{"formula": "ErTiGe", "sg": "P4/nmm", "case": "(100) surface, 4.0 Å film", "xc": "LDA", "density of electronic states g(E) within roughly 0.2 eV on either side of the Fermi level [states/eV per atom]": 2.003, "near-EF spin polarization [%]": -29.38, "largest local magnetic moment (spin contribution) [Bohr magnetons]": 2.784}